Task: estimate the r2SCAN result for orthorhombic K2LiAlP2 in #72.
Answer: r2SCAN band gap before spin-orbit correction 2.28 eV

Task: estimate the r2SCAN+rVV10 result for orthorhombic Rb2HgBrCl3 in #71.
Answer: mean Bader charge on rubidium atoms 0.88 e, mean Bader charge on mercury atoms 0.88 e, mean Bader charge on bromine atoms -0.57 e and mean Bader charge on chlorine atoms -0.69 e

Q: What does HSE06 give for rhombohedral SrRu3O12 in #161?
A: The largest sphere-integrated Ru moment magnitude is 0.26 μB.

Task: estimate the r2SCAN result for La6ZnAl3 in P21/m.
Answer: rigidity modulus 15.0 GPa, elastic modulus 39.8 GPa, ν 0.33, volumetric mass density 5.66 g/cm^3, B 38.6 GPa and AU 3.9